First-principles data

formula & space group & functional & remark & result \\
\hline
Mg2AuN & R3m & DFT-PBEsol & without LO-TO splitting & highest optical phonon frequency at Γ 515 cm⁻¹ \\
IrNb$_{3}$Ru$_{4}$ & I4/mmm & DFT-PBEsol & without LO-TO splitting & highest optical phonon frequency at Γ 249 cm⁻¹ \\
Au$_{2}$Si & Cmcm & r2SCAN+rVV10 & doubtful: it includes the strain energy of another functional's geometry & heat of formation 0.10 eV/atom \\
MgSTe$_{3}$Zn$_{3}$ & R3m & DFT-PBEsol & - & m$_{e}$* 0.12 m_e \\
CuHf$_{3}$Ir$_{2}$ & P4/mmm & DFT-r2SCAN & without LO-TO splitting & highest optical phonon frequency at Γ 164 cm⁻¹ \\
AlS$_{4}$W & Cmmm & DFT-r2SCAN & - & lowest zone-center optical phonon frequency (negative if imaginary) -159.1 cm⁻¹ \\
Ru$_{5}$Ta & Cmmm & MACE-MPA-0 (machine-learned potential) & - & atomic volume 14.7 Å³ per atom \\
Al$_{2}$MgO$_{6}$Zn$_{2}$ & R3m & SevenNet-l3i5 (machine-learned potential) & - & heat of formation -2.30 eV/atom \\